First-principles data

Q: What does PET-MAD-S 1.6 (machine-learned potential) give for a neutral missing Pt atom in titanium platinum silicide Ti3PtSi4 (space group Pm, monoclinic) (relative to the pure elements, supercell of 32 atoms)?
A: The ΔE_f is 1.73 eV.

Q: What does PET-OMAD-S (machine-learned potential) give for a neutral missing Ru atom (next to 2 Cu, 6 Ru and 6 Ta) in Ta-Ru-Cu compound Ta3Ru4Cu (space group Pmmm, orthorhombic) (relative to the pure elements, supercell of 32 atoms)?
A: The ΔE_f is 2.05 eV.

Q: What does r2SCAN+D4 give for a neutral La self-interstitial in lanthanum gold silicide LaAu6Si2 (space group P4/mmm, tetragonal) (relative to the pure elements, supercell of 36 atoms) (remark: doubtful: it includes the strain energy of another functional's geometry)?
A: The ΔE_f is 1.61 eV.

Task: estimate the HSE06 result for a neutral missing Np atom in neptunium hydride NpH3 (space group P-3m1, trigonal) (H-rich limit, 48-atom supercell) (remark: doubtful: it includes the strain energy of another functional's geometry).
Answer: ΔE_f 1.86 eV

Task: estimate the vdW-DF-C09 result for a neutral Sn vacancy in RhPtPdSn (space group Pmmm) (32-atom cell, from the pure elements) (remark: doubtful: it includes the strain energy of another functional's geometry).
Answer: ΔE_f 4.04 eV

Q: What does SevenNet-l3i5 (machine-learned potential) give for a neutral missing Hg atom (site 1 of 5) in cadmium mercury telluride CdHg5Te6 (space group P3m1, trigonal) (relative to the pure elements, supercell of 36 atoms)?
A: The ΔE_f is 0.83 eV.

Q: What does HSE06 give for a neutral missing Si atom in calcium gold silicide CaAu6Si2 (space group P4/mmm, tetragonal) (relative to the pure elements, supercell of 36 atoms) (remark: doubtful: it includes the strain energy of another functional's geometry)?
A: The ΔE_f is 1.30 eV.

Q: What does MACE-MPA-0 (machine-learned potential) give for a neutral Ru-on-Te antisite defect in RuSeTe (space group P213, cubic) (relative to the pure elements, supercell of 24 atoms)?
A: The ΔE_f is 3.44 eV.

Q: What does r2SCAN give for a neutral interstitial H atom in Si9C (space group I-4, tetragonal) (Si-rich limit, 30-atom supercell)?
A: The ΔE_f is 1.71 eV.

Task: estimate the LDA result for a neutral missing Sb atom (site 2 of 7) in In5Al3PSb7 (space group Pm, monoclinic) (relative to the pure elements, supercell of 32 atoms) (remark: doubtful: it includes the strain energy of another functional's geometry).
Answer: ΔE_f 2.77 eV

Q: What does PBEsol give for a neutral missing O atom in LaIrSbO6 (space group P312, trigonal) (relative to the pure elements, supercell of 27 atoms)?
A: The ΔE_f is 3.33 eV.

Task: estimate the HSE06 result for a neutral Hg-on-Cd antisite (site 1 of 2) in Cd4HgTe5 (space group I-4m2) (30-atom cell, from the pure elements) (remark: doubtful: it includes the strain energy of another functional's geometry).
Answer: ΔE_f 0.64 eV

Task: estimate the PET-OMat-S (machine-learned potential) result for a neutral missing Zn atom (site 2 of 4) in Y-Pd-Zn compound YPd4Zn8 (space group C2/m, monoclinic) (relative to the pure elements, supercell of 26 atoms).
Answer: ΔE_f 0.81 eV

Task: estimate the PBEsol result for a neutral missing Se atom (site 1 of 2) in Cd3ZnSe2Te2 (space group R3m, rhombohedral) (relative to the pure elements, supercell of 32 atoms).
Answer: ΔE_f 2.89 eV

Task: estimate the r2SCAN result for a neutral S self-interstitial in Rb2As2SSe3 (space group P1, triclinic) (relative to the pure elements, supercell of 32 atoms).
Answer: ΔE_f 0.36 eV

Q: What does vdW-DF2 give for a neutral Cs self-interstitial in Cs2Y2S3Te (space group P3m1, trigonal) (relative to the pure elements, supercell of 32 atoms) (remark: doubtful: it includes the strain energy of another functional's geometry)?
A: The ΔE_f is 3.75 eV.

Q: What does PBEsol give for a neutral interstitial Xe atom in yttrium iron silicide Y3Fe4Si4 (space group I-43m, cubic) (relative to the pure elements, supercell of 33 atoms)?
A: The ΔE_f is 8.19 eV.

Q: What does PBEsol give for a neutral missing Si atom (8-fold site) in zirconium silicide Zr5Si4 (space group P63/mcm, hexagonal) (Si-rich limit, 36-atom supercell)?
A: The ΔE_f is 1.26 eV.

Task: estimate the r2SCAN result for a neutral missing S atom (next to 1 Be and 3 Zn) in Be2Zn3S3Se2 (space group R3m, rhombohedral) (relative to the pure elements, supercell of 40 atoms).
Answer: ΔE_f 4.22 eV

Task: estimate the r2SCAN result for a neutral missing As atom (next to 1 Al and 3 Ga) in gallium aluminum arsenide Ga4Al3As7 (space group R3, rhombohedral) (relative to the pure elements, supercell of 42 atoms) (remark: doubtful).
Answer: ΔE_f 4.01 eV

Task: estimate the HSE06 result for a neutral missing S atom (next to 2 Nb and 1 Re) in NbReS2Te2 (space group Imm2, orthorhombic) (relative to the pure elements, supercell of 36 atoms) (remark: doubtful: it includes the strain energy of another functional's geometry).
Answer: ΔE_f 3.58 eV

Q: What does PET-OMat-S (machine-learned potential) give for a neutral missing Ge atom (site 2 of 2) in yttrium germanide Y2Ge (space group P31m, trigonal) (Y-rich limit, 27-atom supercell)?
A: The ΔE_f is 0.96 eV.

Q: What does LDA give for a neutral Pt-on-Cu antisite defect in Pt-Cu-Al compound Pt2CuAl6 (space group Immm, orthorhombic) (relative to the pure elements, supercell of 36 atoms) (remark: doubtful: it includes the strain energy of another functional's geometry)?
A: The ΔE_f is -2.20 eV.

Task: estimate the BEEF-vdW result for a neutral missing Al atom in Y-Ga-Al compound YGaAl2 (space group P4/mmm, tetragonal) (relative to the pure elements, supercell of 32 atoms) (remark: doubtful: it includes the strain energy of another functional's geometry).
Answer: ΔE_f 0.94 eV

Q: What does PBEsol+D3(BJ) give for a neutral missing O atom (site 2 of 3) in MgSO4 (space group Pmn21, orthorhombic) (relative to the pure elements, supercell of 24 atoms) (remark: doubtful: it includes the strain energy of another functional's geometry)?
A: The ΔE_f is 2.89 eV.

Task: estimate the HSE06 result for a neutral Se self-interstitial in AgInSe2O8 (space group C2/m, monoclinic) (relative to the pure elements, supercell of 36 atoms).
Answer: ΔE_f 1.18 eV

Q: What does PET-OMat-S (machine-learned potential) give for a neutral missing Pd atom in Pt-Pd-Zn compound Pt5Pd2Zn (space group C2/m, monoclinic) (relative to the pure elements, supercell of 32 atoms)?
A: The ΔE_f is 1.25 eV.

Q: What does SevenNet-0 (machine-learned potential) give for a neutral missing Se atom in La3SeO3 (space group R-3, rhombohedral) (relative to the pure elements, supercell of 28 atoms)?
A: The ΔE_f is 4.81 eV.

Task: estimate the r2SCAN result for a neutral N vacancy (next to 3 Sc and 3 Ti) in Sc5Ti3N8 (space group R-3m) (32-atom cell, from the pure elements).
Answer: ΔE_f 3.92 eV

Task: estimate the PET-OMat-S (machine-learned potential) result for a neutral missing S atom (site 3 of 3) in WSn3S5Se3 (space group Cm, monoclinic) (relative to the pure elements, supercell of 24 atoms).
Answer: ΔE_f -0.10 eV

Q: What does PET-OMat-S (machine-learned potential) give for a neutral Mn-on-Co antisite defect in Mn-Fe-Co-Ni compound MnFe4CoNi2 (space group P2/m, monoclinic) (relative to the pure elements, supercell of 32 atoms)?
A: The ΔE_f is 0.23 eV.

Task: estimate the r2SCAN result for a neutral missing O atom (site 9 of 10) in Li6CuB4O10 (space group P1, triclinic) (relative to the pure elements, supercell of 42 atoms) (remark: doubtful: it includes the strain energy of another functional's geometry).
Answer: ΔE_f 5.66 eV